| Crystal | System | Method | Result |
|---|---|---|---|
| gaseous Si(allyl)H3 | - | PBE0-D3(BJ) | dipole moment of the molecule, μ 0.57 D; E(HOMO) -7.21 eV; computed HOMO–LUMO gap 7.03 eV; ZPE correction to the electronic energy 249.1 kJ mol⁻¹; standard molar entropy at 298 K 323 J/(mol K); harmonic wavenumber of the strongest infrared band 2211 cm^-1 |
| gaseous WO2(OMe)2 | - | PBE0-D3(BJ) | dipole moment of the molecule, μ 3.55 D; E(HOMO) -8.57 eV; computed HOMO–LUMO gap 7.41 eV; ZPE correction to the electronic energy 237.0 kJ mol⁻¹; standard molar entropy at 298 K 424 J/(mol K); harmonic wavenumber of the strongest infrared band 1143 cm^-1 |
| neutral Zr atom interacting with a neutral Lu atom in vacuum | lowest-energy state found, μ > 0 for Lu(δ+) polarity | scalar-relativistic r2SCAN | μ at 1.4 Å separation -0.21 D; μ at 1.5 Å separation -0.15 D; μ at 1.6 Å separation -0.05 D; μ at 1.8 Å separation 0.04 D; μ at 2 Å separation -0.87 D; μ at 2.2 Å separation -1.37 D |
| gaseous HfCp2I2 | - | PBE0-D3(BJ) | dipole moment of the molecule, μ 5.23 D; E(HOMO) -6.58 eV; computed HOMO–LUMO gap 4.55 eV; ZPE correction to the electronic energy 450.2 kJ mol⁻¹; standard molar entropy at 298 K 504 J/(mol K); harmonic wavenumber of the strongest infrared band 838 cm^-1 |
| gaseous Ni(PH3) | name: (phosphine)nickel | ωB97M-V without VV10//ωB97X-D3(BJ) | permanent dipole moment (PDM) 0.34 D |
| gaseous HfCl3(OH) | - | PBE0-D3(BJ) | dipole moment of the molecule, μ 2.77 D; E(HOMO) -9.31 eV; computed HOMO–LUMO gap 7.90 eV; ZPE correction to the electronic energy 41.4 kJ mol⁻¹; standard molar entropy at 298 K 388 J/(mol K); harmonic wavenumber of the strongest infrared band 4019 cm^-1 |
| gaseous SiH(OEt) | name: ethoxohydridosilicon | ωB97M-V without VV10//ωB97X-D3(BJ) | permanent dipole moment (PDM) 1.66 D |
| gaseous PdOCl | name: chlorooxopalladium | ωB97M-V without VV10//ωB97X-D3(BJ) | permanent dipole moment (PDM) 1.93 D |